According to r²SCAN, Mg2Zr5O12 (space group P-1, no. 2) has a B/G ratio of 2.42, a P-wave velocity VP of 7.41 km/s, a transverse speed of sound of 3.82 km/s, a mean sound speed of 4.28 km/s, a characteristic Debye temperature Θ of 561 K and a minimal lattice thermal conductivity (k_min) of 1.6 W/m·K.
At the r2SCAN+rVV10 level, AuIrTe4 (space group P2/m) shows a B/G ratio of 1.34, a P-wave velocity VP of 3.07 km/s, a transverse speed of sound of 1.88 km/s, a mean sound speed of 2.07 km/s, a characteristic Debye temperature Θ of 207 K and a minimal lattice thermal conductivity (k_min) of 0.43 W/m·K.
According to r²SCAN, Si2BP (space group I-42d, no. 122) has a B/G ratio of 1.19, a P-wave velocity VP of 9.98 km/s, a transverse speed of sound of 6.28 km/s, a mean sound speed of 6.92 km/s, a characteristic Debye temperature Θ of 831 K and a minimal lattice thermal conductivity (k_min) of 2.0 W/m·K.
According to r²SCAN, ordered Hf0.75Ti0.25Al2 (space group R3m, no. 160) (remark: metallic, and in good metals electrons carry most of the heat) has a B/G ratio of 1.19, a P-wave velocity VP of 6.38 km/s, a transverse speed of sound of 4.02 km/s, a mean sound speed of 4.42 km/s, a characteristic Debye temperature Θ of 514 K and a minimal lattice thermal conductivity (k_min) of 1.2 W/m·K.